Within Meep, on r2SCAN, Rh8Np (I4/mmm, tetragonal) is found to have an image contrast of the mask's dense lines of 92.3 % and a two-pitch best-focus delta of the mask of 13.8 nm.
Within Meep, on r2SCAN, Hf2ZnAl3 (R-3m) is found to have an image contrast of the mask's dense lines of 91.9 % and a two-pitch best-focus delta of the mask of 10.5 nm.
Within Meep, on r2SCAN, Ga3CoV12 (Pmmm, orthorhombic) is found to have an image contrast of the mask's dense lines of 92.9 % and a two-pitch best-focus delta of the mask of 10.9 nm.
Bi5Se8 (F-43m, cubic) was studied in Meep, on r2SCAN, where its image contrast of the mask's dense lines equals 93.4 % and its two-pitch best-focus delta of the mask equals 15.1 nm.
Ba2PbBiO6 (C2/m) was studied in Meep, on r2SCAN, where its image contrast of the mask's dense lines equals 100 % and its two-pitch best-focus delta of the mask equals 16.0 nm.
Within Meep, on r2SCAN, Co24Fe5 (I-43m, cubic) is found to have an image contrast of the mask's dense lines of 95.0 % and a two-pitch best-focus delta of the mask of 12.3 nm.
WMo2 (Fmmm) was studied in Meep, on r2SCAN, where its image contrast of the mask's dense lines equals 90.3 % and its two-pitch best-focus delta of the mask equals 12.7 nm.
Within Meep, on r2SCAN, TlHgCs (C2/m, monoclinic) is found to have an image contrast of the mask's dense lines of 96.3 % and a two-pitch best-focus delta of the mask of 19.5 nm.
Within Meep, on r2SCAN, Nb5Sn (Cmmm) is found to have an image contrast of the mask's dense lines of 91.8 % and a two-pitch best-focus delta of the mask of 11.3 nm.
Within Meep, on r2SCAN, L12 ZrIr3 (Pm-3m) is found to have an image contrast of the mask's dense lines of 91.9 % and a two-pitch best-focus delta of the mask of 11.7 nm.
Al2ZnPd5 (Pbam, orthorhombic) was studied in Meep, on r2SCAN+rVV10, where its image contrast of the mask's dense lines equals 97.4 % and its two-pitch best-focus delta of the mask equals 6.3 nm.
Within Meep, on r2SCAN, Ga4Co3Mn (P4/mmm, tetragonal) is found to have an image contrast of the mask's dense lines of 95.1 % and a two-pitch best-focus delta of the mask of 5.3 nm.
Within Meep, on r2SCAN, SnAg3Mg (Cmcm, orthorhombic) is found to have an image contrast of the mask's dense lines of 94.7 % and a two-pitch best-focus delta of the mask of 15.7 nm.
AlNi6Sc12 (Im-3, cubic) was studied in Meep, on r2SCAN, where its image contrast of the mask's dense lines equals 93.5 % and its two-pitch best-focus delta of the mask equals 12.6 nm.
Within Meep, on r2SCAN, MnDyGe (Pnma, orthorhombic) is found to have an image contrast of the mask's dense lines of 94.5 % and a two-pitch best-focus delta of the mask of 7.5 nm.
Within Meep, on r2SCAN, In4AuNi (P4/mmm, tetragonal) is found to have an image contrast of the mask's dense lines of 93.6 % and a two-pitch best-focus delta of the mask of 16.4 nm.
Within Meep, on r2SCAN, Sn5Pd3Na2 (Cmc2_1, orthorhombic) is found to have an image contrast of the mask's dense lines of 93.4 % and a two-pitch best-focus delta of the mask of 12.7 nm.
InCo (P6/mmm, hexagonal) was studied in Meep, on r2SCAN, where its image contrast of the mask's dense lines equals 92.6 % and its two-pitch best-focus delta of the mask equals 11.3 nm.
Within Meep, on r2SCAN, Co4Fe3Ge (Im-3m, cubic) is found to have an image contrast of the mask's dense lines of 94.9 % and a two-pitch best-focus delta of the mask of 6.8 nm.
Ga5Zr3 (Cmcm, orthorhombic) was studied in Meep, on r2SCAN, where its image contrast of the mask's dense lines equals 91.0 % and its two-pitch best-focus delta of the mask equals 9.4 nm.
La2Sc2Si2O (I4/mmm) was studied in Meep, on r2SCAN, where its image contrast of the mask's dense lines equals 94.1 % and its two-pitch best-focus delta of the mask equals 7.7 nm.
Within Meep, on r2SCAN, Ti3LiN4 (Cmmm, orthorhombic) is found to have an image contrast of the mask's dense lines of 98.9 % and a two-pitch best-focus delta of the mask of 6.7 nm.
Within Meep, on r2SCAN, Ir3Mg (Imm2, orthorhombic) is found to have an image contrast of the mask's dense lines of 95.4 % and a two-pitch best-focus delta of the mask of 9.2 nm.
AlNi7 (Fm-3m, cubic) was studied in Meep, on r2SCAN, where its image contrast of the mask's dense lines equals 93.8 % and its two-pitch best-focus delta of the mask equals 10.2 nm.
Fe4Mg (I4/m, tetragonal) was studied in Meep, on r2SCAN, where its image contrast of the mask's dense lines equals 96.0 % and its two-pitch best-focus delta of the mask equals 6.8 nm.
Within Meep, on r2SCAN+rVV10, GaSnBi (I4mm) is found to have an image contrast of the mask's dense lines of 94.1 % and a two-pitch best-focus delta of the mask of 19.4 nm.
InAgCa2 (Fm-3m, cubic) was studied in Meep, on r2SCAN, where its image contrast of the mask's dense lines equals 94.8 % and its two-pitch best-focus delta of the mask equals 12.3 nm.
Ti3SiN2 (P6_3/mmc, hexagonal) was studied in Meep, on r2SCAN, where its image contrast of the mask's dense lines equals 96.5 % and its two-pitch best-focus delta of the mask equals 5.6 nm.
Mo3W2Nb4 (P-3m1, trigonal) was studied in Meep, on r2SCAN, where its image contrast of the mask's dense lines equals 90.3 % and its two-pitch best-focus delta of the mask equals 13.6 nm.
Within Meep, on r2SCAN, Ni2Mg3Ho2 (Cmmm, orthorhombic) is found to have an image contrast of the mask's dense lines of 94.8 % and a two-pitch best-focus delta of the mask of 18.0 nm.
GaZnPt2 (Fm-3m, cubic) was studied in Meep, on r2SCAN+rVV10, where its image contrast of the mask's dense lines equals 98.4 % and its two-pitch best-focus delta of the mask equals 6.1 nm.